cubic Ti-Mn-Fe-Pt compound TiMnFePt [F-43m] by PBEsol → a 5.987 Å
orthorhombic strontium nitride SrN6 [Fddd], (010)-oriented surface, 5.7 Å thick by PBEsol → IP 5.83 eV
tetragonal Rh-In-Sn compound Rh4InSn6 [I-42m] by MS1 (remark: doubtful: it includes the strain energy of another functional's geometry) → formation energy -0.45 eV atom⁻¹
monoclinic Ta-Nb-Ru compound TaNb3Ru [Cm] by PBEsol → electronic DOS in a window of about ±0.4 eV centered on the Fermi energy 0.669 states/eV per atom, mixing enthalpy with respect to R-3m Nb4Ru and R-3m Ta4Ru 12.69 meV per atom
Co3Al [I4/mmm] by r2SCAN → K_0 183 GPa
cubic cesium silver rhodium fluoride Cs2AgRhF6 [Fm-3m], (110)-oriented surface, 12.4 Å thick by HSE06 → IP 6.42 eV
tetragonal AsB2Ir5Mg2 [P4/mbm], neutral antisite Mg on the Ir sublattice (MgIr) (14-fold site), 40-site supercell, all Δμ = 0 relative to the elemental phases by PBEsol → ΔE_f 0.86 eV
monoclinic In-Cu compound InCu5 [Pm] by PET-OMAD-S (machine-learned potential) → mean atomic volume 13.0 Å³ per atom
YZnNiGe2 [I-4m2] by r2SCAN → electronic DOS in a window of about ±0.4 eV centered on the Fermi energy 0.237 states/eV per atom
monoclinic calcium palladium germanide CaPdGe [P2_1/c], (010)-oriented surface, 8.6 Å thick by r2SCAN → mean nearest-neighbour distance 2.618 Å, film thickness measured between the outermost atomic centers 7.166 Å, shortest interatomic distance 2.428 Å
trigonal iridium bismuth oxide Ir2BiO6 [P-31m] by HSE06 (remark: not the ground state) → calculated band-gap energy 0.00 eV
Hf4CuP [P4/mcc] by BEEF-vdW → electronic DOS in a window of about ±0.4 eV centered on the Fermi energy 0.832 states/eV per atom
orthorhombic calcium nickel phosphide CaNi2P4 [Fddd], (010)-oriented surface, 4.6 Å thick by HISS (remark: doubtful: it includes the strain energy of another functional's geometry) → specific surface energy 0.96 J m⁻²
tetragonal Ag2I4Te [I4/m], (100)-oriented surface, 12.0 Å thick by HSEsol → electron affinity (EA) 4.89 eV
orthorhombic iridium silver germanide IrAgGe2 [Pmn2_1], (100)-oriented surface, 7.4 Å thick by PBEsol → electronic DOS in a window of about ±0.2 eV centered on the Fermi energy 0.378 states/eV per atom
orthorhombic strontium molybdenum aluminum oxide Sr4MoAlO8 [Cmmm] by PBEsol → electronic DOS in a window of about ±0.4 eV centered on the Fermi energy 0.313 states/eV per atom, spin polarization around the Fermi energy 62.10 %
Au6AgIn3 [P21/m] by r2SCAN → a 8.512 Å, length of lattice vector b 4.642 Å, c-axis lattice parameter 10.51 Å, density 13.44 g/cm³, mean nearest-neighbour distance 2.797 Å, angle β between the conventional lattice vectors a and c 103.6 deg
triclinic CuWO4 [P-1], (110) surface, 10.3 Å film by HSE06 (remark: not the ground state) → mean nearest-neighbour distance 1.826 Å, film thickness measured between the outermost atomic centers 9.890 Å, shortest interatomic distance 1.729 Å
LaGa3 [P63/mmc], Pb substituting for Ga, 1 in 18 by r2SCAN → substitution energy E_sub 0.68 eV
orthorhombic AlGeO5Y [Pbam], Si atom occupying an Al lattice site (SiAl), substituted fraction x = 1/4 by r²SCAN-L (remark: doubtful: it includes the strain energy of another functional's geometry) → substitution energy E_sub 3.52 eV
WMo2AlN4 [P3m1], neutral H interstitial, 32-atom cell by PBEsol → electronic DOS in a window of about ±0.4 eV centered on the Fermi energy 0.497 states/eV per atom
triclinic AsIn7N6 [P1], O atom occupying a N lattice site (ON) (site 3 of 6), substituted fraction x = 1/12 by HSE06 → electronic DOS in a window of about ±0.4 eV centered on the Fermi energy 0.061 states/eV per atom
RuNiSi [P3m1], Zn substituting for Ni (next to 3 Ni, 6 Ru and 5 Si), 1 in 12 by r²SCAN+rVV10 → electronic DOS in a window of about ±0.4 eV centered on the Fermi energy 0.559 states/eV per atom
Pb2AsI [R3m], neutral As-on-Pb antisite (3-fold site), 28-atom cell, from the pure elements by r2SCAN → ΔE_f 1.49 eV